At the r2SCAN+rVV10 level, a C atom (in C4H12NSi; bonded to 2 H, N and C; one of 2 alike) of the adsorbed product of the step N-H* + SiH2(NEt2)2 → N-SiH2(NEt2)* + HNEt2 on fully NH-covered TiN(111), with NH on the N sites that continue the bulk lattice (surface coverage 1.08 nm⁻²) (remark: an idealized termination; the product may have lower forms) shows a min. C-H bond distance of 1.09 Å, a maximum C–H bond length of 1.10 Å, a d(C–N) of 1.46 Å, a bond distance R(C–C) of 1.53 Å and a perpendicular height above the outermost heavy atom of the adsorbate-free substrate of 3.3 Å.
According to r2SCAN+rVV10, a C atom (bonded to 3 H and Si; one of 3 alike) of intact adsorbed SiMe3(NMe2) on clean hexagonal La2O3(0001) (surface coverage 0.83 nm⁻²) has a min. C-H bond distance of 1.09 Å, a maximum C–H bond length of 1.10 Å, a d(C–Si) of 1.87 Å and a perpendicular height above the outermost heavy atom of the adsorbate-free substrate of 2.7 Å.
At the r2SCAN+rVV10 level, a C atom (in C4H12HfN2; bonded to 3 H and N; one of 4 alike) of the adsorbed product of the step Hf(NMe2)3* → Hf(NMe2)2* + NMe2* (earlier: Hf(NMe2)4 dissociates at its bond to NMe2) on bare amorphous InGaZnO4 (coverage 0.86 per nm²) (remark: one small patch, and a learned potential made the glass; the product may have lower forms) shows a min. C-H bond distance of 1.09 Å, a maximum C–H bond length of 1.10 Å, a d(C–N) of 1.45 Å and a perpendicular height above the outermost heavy atom of the adsorbate-free substrate of 3.0 Å.
According to r2SCAN+rVV10, a C atom (bonded to 3 H and Al; one of 2 alike) of intact adsorbed AlMe2Cl on anatase TiO2(001) hydroxylated to 4.7 terminal OH groups/nm² (surface coverage 0.78 nm⁻²) (remark: the real surface's full reconstruction is left out; at best metastable, as a reacted form is lower) has a min. C-H bond distance of 1.09 Å, a maximum C–H bond length of 1.10 Å, a d(C–Al) of 1.96 Å and a perpendicular height above the outermost heavy atom of the adsorbate-free substrate of 2.7 Å.
According to r2SCAN+rVV10, a C atom (in C4H9O; bonded to 3 H and C; one of 3 alike) of the adsorbed product of the step OH* + tBuOH → OtBu* + H2O on hydroxylated wurtzite ZnO(0001), with 5.6 bridging OH per nm² (coverage 0.92 per nm²) (remark: the slab has an unscreened polarization field; the product may have lower forms) has a min. C-H bond distance of 1.09 Å, a maximum C–H bond length of 1.10 Å, a bond distance R(C–C) of 1.53 Å and a perpendicular height above the outermost heavy atom of the adsorbate-free substrate of 1.7 Å.